Computed values

Crystal; Space group; System; Method; Static dielectric constant; observed
tetragonal TaGaCa2O6; I4/m; on the lattice of Sr2GaTaO6; DFT (PBEsol); 86.4; unstrained TaGaCa2O6 (complex perovskite): static permittivity 25 (at microwave frequency)
orthorhombic ordered Ga0.5Al0.5P0.5As0.5; Pmm2; -; DFT (PBEsol); 12.6; -